the surface reaction CH$_3$CH$_2$CH$_3$_ads → CH$_3$CH$_2$CH$_2$_ads + H_ads on NiSi(111), Ni/Si termination was studied in r2SCAN+rVV10//rev-vdW-DF2 (remark: the same calculation in rev-vdW-DF2 missed its lab check), where its activation barrier from the adsorbed reactant equals 1.05 eV and its energy of the transition state relative to the gas-phase reactant equals 0.70 eV.

Gold in an interstitial position in sapphire (Al$_2$O$_3$) (net spin 0 μB at charge +1 and 1 μB at charge 0, in a metastable form at charge 0) was studied in HISS + one-dimensional multiphonon theory with HSE06 coupling (remark: one charge is never the lowest (negative U); it has rearranged away from the named sites; from an extrapolated curve; near or past the s-wave limit, so it only shows fast capture; such values missed their lab check badly, and real capture can be far faster), where its direct multiphonon capture cross-section at 300 K (electron capture at charge +1) equals 5.9e-12 cm².

Within GGA-PBEsol, the Σ3 (111)[1-10] symmetric tilt grain boundary in CsCl-type RuAl with interstitial H (one solute atom per 0.62 nm²) (remark: not checked against measurements; the fracture surfaces are metastable) is found to have a Rice-Wang change in the work of separation per solute atom (negative if embrittling) (solute at its most stable site on either fracture surface) of -1.11 eV.

an isolated pair of neutral Y and Nb atoms (lowest electronic state found, relative to the separate atoms) was studied in scalar-relativistic ωB97M-V (remark: not checked against measurements; the basis may hold a barely bound electron too tightly), where its interaction energy (0.35 Å apart) equals 6590.5 eV.

A defect pair of substitutional tin on the indium site and an indium-site vacancy in InGaZnO$_4$ (space group P2/m) (Ga and Zn ordered in rows, charge -1, spin 1/2, on the In site with 6 O at a mean 2.19 Å and the In site with 6 O at a mean 2.19 Å, about C1 symmetry, nucleus: O with 1 Zn at 2.02 Å and 2 In at 2.23 Å, with the most spin) was studied in r2SCAN on HSE06 geometries, where its quadrupole coupling eQVzz/h of ¹⁷O equals -12.3 MHz and its net spin on the atom (in its Voronoi cell) equals 0.798 electrons.

Within HSE06 on r2SCAN+rVV10 geometries, polar orthorhombic Hf$_{0.5}$Zr$_{0.5}$O$_2$ (space group 29) with a cation-site Ti fraction of 6.25% ((111) film at -1% biaxial strain, one quasi-random Hf15Zr15Ti2O64 cell, uniform polarization reversal with the polar and spacer layers swapping roles) (remark: not checked against measurements; may be too low, as this method's own top may lie elsewhere; another path to the same state is lower) is found to have a switching barrier of 42.9 meV per formula unit.

InP (space group F-43m) (in compression along [110], other stresses relaxed) was studied in r²SCAN (remark: past the first instability in r2SCAN), where its lowest phonon frequency (over a small supercell's wavevectors without the translations, negative if imaginary, at 14% compressive strain) equals 1.12 THz, its lowest phonon frequency (over a small supercell's wavevectors without the translations, negative if imaginary, at 16% compressive strain) equals 0.69 THz and its lowest phonon frequency (over a small supercell's wavevectors without the translations, negative if imaginary, at 18% compressive strain) equals -1.07 THz.

The reaction SiCl2(g) + Cl* → SiCl3* (insertion in a surface bond) at a surface Sn atom next to Ge on chlorine-covered germanium (001) 2×1 surface (2.56 nm² cell) was studied in HSE06-D3(BJ)//r2SCAN+rVV10 (remark: not checked against measurements), where its reaction energy (from the separated reactants to the product) equals -2.25 eV.

interstitial hydrogen in amorphous indium gallium zinc oxide (In:Ga:Zn = 2:3:1) (Fermi level at the conduction band minimum, against ½H2) was studied in HSE06 (relaxed in HSE06) (remark: a learned potential made the glass; not checked against measurements), where its standard deviation over sites of the formation energy (charge +1) equals 0.24 eV and its standard deviation over sites of the formation energy (charge -1, counting only the hydride at -1) equals 0.35 eV.

Within r²SCAN, an O vacancy (charge +1; the missing O was bonded to 1 In and 2 Ga; nearest metals Ga at 1.8 Å, Ga at 1.9 Å, In at 2.0 Å, Ga at 3.0 Å and Ga at 3.3 Å) in amorphous indium gallium oxide with an atomic In:Ga ratio of 1:2 (remark: not checked against measurements; a learned potential made the glass; this form is never the stable one in HSE06) is found to have a standard deviation of the whole ESR pattern from In, Ga and H hyperfine splittings of 117.0 mT, a standard deviation of the whole ESR pattern from In, Ga and H hyperfine splittings (without the nucleus that adds most) of 79.7 mT and a participation ratio of the spin (as a share of a cell of about 180 atoms) of 0.050.

non-polar orthorhombic (Pbcn) HfO2 with Ti on 6.25% of the cation sites (clamped to the polar phase's (001) plane at -3% biaxial strain, in its own lowest orientation, one quasi-random Hf30Ti2O64 cell) was studied in r2SCAN+rVV10, where its mean Bader charge of Ti equals 2.38 e, its mean Bader charge of Hf equals 2.73 e and its mean Bader charge of O equals -1.35 e.

Within r2SCAN ΔSCF on r2SCAN+rVV10 geometries, a Si atom (bonded to 2 N and 2 C) of intact adsorbed SiMe2(NMe2)2 on clean AlN(10-10) (coverage 1.08 per nm²) (remark: not checked against measurements; at best metastable, as a reacted form is lower) is found to have a core-level Si 2p3/2 binding-energy shift (relative to Si bonded to 2 N and 2 C in gaseous SiMe2(NMe2)2) of 1.60 eV, an initial-state part of the Si 2p3/2 shift (relative to Si bonded to 2 N and 2 C in gaseous SiMe2(NMe2)2) of 2.76 eV and a final-state (screening) part of the Si 2p3/2 shift (relative to Si bonded to 2 N and 2 C in gaseous SiMe2(NMe2)2) of -1.16 eV.

atomic C on the Ru(10-10) surface (1.4 C atoms/nm², most stable site) was studied in rev-vdW-DF2, where its vibrational frequency of C in the fixed host (lowest of three modes) equals 297 cm⁻¹, its vibrational frequency of C in the fixed host (middle of three modes) equals 451 cm⁻¹ and its vibrational frequency of C in the fixed host (highest of three modes) equals 544 cm⁻¹.

Within HSE06 on r2SCAN+rVV10 geometries, a free-standing (101) slab of polar orthorhombic (Pca21) ZrO$_2$ with 8 cation layers (polar axis c, with 1 × (O replaced by N on the positive face and H⁺ added on the negative face) per 37 Å² cell) (remark: not checked against measurements; sensitive to the arrangement of H) is found to have a vacuum level at the polarization's positive face minus that at its negative face of 0.54 eV and a change in ionisation energy from the bare film (from the bulk band edge, mean of both faces) of -0.57 eV.

Lu5Si3C (space group P63/mcm) (r2SCAN structure) was studied in HSE06 + Boltzmann transport with a constant mean free path (remark: the same calculation in r2SCAN missed its lab check; a component's sign depends on the scattering that is assumed; so anisotropic that a polycrystal's value can lie far from the mean), where its ordinary weak-field Hall coefficient at 295 K (negative if electron-like) (field along a) equals 13.5 ×10⁻¹⁰ m³/C, its ordinary weak-field Hall coefficient at 295 K (negative if electron-like) (field along c) equals -11.1 ×10⁻¹⁰ m³/C and its ordinary weak-field Hall coefficient at 295 K (negative if electron-like) (averaged over directions) equals 5.29 ×10⁻¹⁰ m³/C.

The removal of one surface atom as H2O(g) on hydroxyl-covered (111) facet of bixbyite-structured In$_2$O$_3$ carrying 3.4 bridged OH groups per square nanometer, after taking up 3.4 HCl per square nanometer (1.78 nm² cell) was studied in rev-vdW-DF2//r2SCAN+rVV10 (remark: not checked against measurements; a rebuilt layer, which a real surface needn't reach; an upper bound), where its removal energy (at the easiest site found, with any ligands taken from the surface) equals 0.74 eV.